Computed values

LiF (#187) by r2SCAN => magnetic moment 0.00 μ_B/atom
Ba2(SeO3)(SeO4) (#11) by r²SCANh => magnetic moment 0.00 μ_B/atom
HfV6Sn2Ge4 (#191) by r2SCAN => magnetic moment 0.00 μ_B/atom
Mg2ZrI6 (#156) by r²SCAN+rVV10 => magnetic moment 0.00 μ_B/atom
BeMnCl4 (#7) by r²SCAN+U => magnetic moment 0.00 μ_B/atom
A15 V3Au (Pm-3n) by PBEsol (remark: the magnetic order is undecided) => magnetic moment 0.15 μ_B/atom
V(OH)2 (#164) by HSE06+D3 => magnetic moment 0.00 μ_B/atom
HfOsB (#189) by r2SCAN => magnetic moment 0.00 μ_B/atom
Mo7(PO4)2(P2O7)5 (#12) by r²SCAN+U (remark: the magnetic order is undecided) => magnetic moment 0.10 μ_B/atom
Cs2Zn3Se4 (#72) by HSE06 => magnetic moment 0.00 μ_B/atom
CuCrVO5 (C2/c) by r²SCAN+U => magnetic moment 0.00 μ_B/atom
Ra3Mo2O5N2 (#139) by r2SCAN => magnetic moment 0.00 μ_B/atom
Al(CN2)(NH2) (I212121) by PBE => magnetic moment 0.00 μ_B/atom
Cu5Ti2I13 (#1) by r²SCAN+rVV10 => magnetic moment 0.00 μ_B/atom
BAsS4 (#82) by r2SCAN => magnetic moment 0.00 μ_B/atom
K2NbP2 (#72) by PBEsol (remark: the magnetic order is undecided) => magnetic moment 0.00 μ_B/atom